ordered Sn0.25Ge0.75O2 (C2/m, no. 12) was studied in PBEsol, where its effective mass of electrons equals 0.21 mₑ.

A two-dimensional (2D) nanosheet of r-boron nitride (R3m, no. 160) (4 layers) was studied in LDA, where its effective mass of electrons equals 0.49 mₑ.

ordered TiPtGe0.5Si0.5 (R3m, no. 160) was studied in PBEsol, where its effective mass of electrons equals 0.54 mₑ.

Within PBE+D3(BJ), InBr3 (C2/m) is found to have an effective mass of electrons of 0.37 mₑ.

Within GLLB-SC, Mg6SSe2Te3 (Cm, no. 8) is found to have an effective mass of electrons of 0.26 mₑ.

ordered In0.125Ga0.625Al0.25P0.75Sb0.25 (Fmm2, no. 42) was studied in PBEsol, where its effective mass of electrons equals 0.11 mₑ.

ZrSiC2 (P63mc, no. 186) was studied in PBEsol, where its effective mass of electrons equals 0.45 mₑ.

Within rev-vdW-DF2, InGaSSe (R3m) is found to have an effective mass of electrons of 0.11 mₑ.

Within r2SCAN, Na2AlGaF8 (Amm2) is found to have an effective mass of electrons of 0.62 mₑ.

Within PBE+D3(BJ), Pb3SiGe2Cl18 (R32) is found to have an effective mass of electrons of 1.97 mₑ.

Cs2PbSnI4Br2 (Pmmm, no. 47) was studied in revPBE+D3(BJ), where its effective mass of electrons equals 0.11 mₑ.

Within AM05, Cd3ZnTe2Se2 (Amm2) is found to have an effective mass of electrons of 0.07 mₑ.

Within mBJ, GaAl5Sb3As3 (Pm, no. 6) is found to have an effective mass of electrons of 0.18 mₑ.

alpha-germanium selenide (Pnma, no. 62) was studied in LDA, where its effective mass of electrons equals 0.20 mₑ.

Pb4SnSeTe3S (Imm2, no. 44) was studied in PBE, where its effective mass of electrons equals 0.14 mₑ.

α-HgI2 (P42/nmc) was studied in PBE+D3(BJ), where its effective mass of electrons equals 0.18 mₑ. Experimentally, HgI2 (phase not stated) has an electron mass of 0.37 m_e (single crystal, in the basal plane, 1.2 K, cyclotron resonance).

A two-dimensional (2D) nanosheet of rhombohedral chromium(III) chloride (1 layer) was studied in r2SCAN (remark: doubtful), where its effective mass of electrons equals 3.26 mₑ.

Within mBJ, In4GaAlN6 (Cm, no. 8) is found to have an effective mass of electrons of 0.18 mₑ.

Within r2SCAN+D3(BJ), a sheet of Hf4ZrSe10 (C2/m) (1 layer) (remark: doubtful) is found to have an effective mass of electrons of 0.40 mₑ.

A two-dimensional (2D) nanosheet of rucklidgeite (PbBi2Te4) (1 layer) was studied in LAK, where its effective mass of electrons equals 0.12 mₑ.

InGaTe5 (I-4) was studied in r2SCAN (remark: doubtful), where its effective mass of electrons equals 0.20 mₑ.

Within SCAN, In2GaB3Al2P8 (Pm, no. 6) is found to have an effective mass of electrons of 0.49 mₑ.

Within PBE, ordered Sn0.25Ge0.25Si0.5O2 (P1, no. 1) is found to have an effective mass of electrons of 0.71 mₑ.

A two-dimensional (2D) nanosheet of SnSSe (P2/m, no. 10) (5 layers) was studied in PBE+D3(BJ), where its effective mass of electrons equals 0.51 mₑ.